First-principles data

| compound | theory | remark | upper-terrace diffusion barrier (hopping) [eV] | activation energy for adatom hopping along the foot of the step [eV] | activation energy for hopping down over the step edge, starting at the upper edge [eV] | ES barrier for descent by hopping, E_saddle(step) − E_saddle(terrace) [eV] |
|---|---|---|---|---|---|---|
| single Al adatom at a B-type step on Al(111) with 50% W in the edge row, at every other site | r2SCAN+rVV10 | this method missed its lab check on barriers; the added element's arrangement is assumed | 0.007 | 0.976 | 0.097 | -0.428 |